Calculated properties

At the MACE-MPA-0 (machine-learned potential) level, CaAl2ZrO6 (R32) (remark: without LO-TO splitting) shows a maximum zone-center phonon frequency (no LO-TO splitting) of 767 1/cm. At the DFT-PBE level, Hf2RuNi (P4/mmm) shows an average DOS within approximately ±0.4 eV of the Fermi level of 0.738 states/eV per atom.